First-principles data

formula  symmetry  case  functional  remark  result
Zn$_{2}$Si$_{2}$As$_{3}$P  C2, No. 5  carbon atom occupying a phosphorus lattice site  r²SCAN with HSE06 band edges  -  transition level above valence band (0/-1) 0.03 eV; transition level below conduction band (0/-1) 1.76 eV
Y2OBr3  C2/m  -  r²SCAN+rVV10  -  layer thickness between outermost nuclei 5.74 Å; layer spacing in the crystal 7.99 Å; shortest contact between layers 3.60 Å
strontium tantalum fluoride SrTaF$_{7}$  P2$_{1}$/m, No. 11  fluorine self-interstitial  HSE06  further charges may be stable  transition level above valence band (+1/0) 0.80 eV; transition level below conduction band (+1/0) 7.04 eV; transition level above valence band (0/-1) 1.91 eV; transition level below conduction band (0/-1) 5.94 eV
Gd$_{2}$Si$_{0.875}$Ge$_{0.125}$O$_{5}$  P2$_{1}$/c, No. 14  random-alloy phase  HSE06  -  calculated band gap 6.35 eV
ordered Mg$_{0.5}$Cd$_{0.5}$Te  Pmn2$_{1}$, No. 31  tellurium vacancy, 2a site at (0, 0.41, 0.88)  r²SCAN+rVV10 with HSE06 band edges  further charges may be stable  transition level above valence band (+2/0) 0.96 eV; transition level below conduction band (+2/0) 1.39 eV; transition level above valence band (0/-2) 1.97 eV; transition level below conduction band (0/-2) 0.38 eV
Ag$_{3}$SbF$_{12}$(1$\bar{1}$0) surface  P$\bar{1}$, No. 2  F-terminated, with F and F beneath, from the bulk band edges  r2SCAN  -  ionization potential 8.18 eV
Ta$_{2}$V$_{0.5}$Fe$_{0.5}$O$_{6}$  P4$_{2}$/mnm, No. 136  random-alloy phase  r²SCAN+U  -  volume 11.6 Å³ per atom
β-Ga2O3  C2/m  Sn on Ga's site next to interstitial H  r2SCAN  -  binding energy (positive if they attract) (Sn_Ga(+1) + H_i(+1) → Sn_Ga–H_i(+2)) -0.40 eV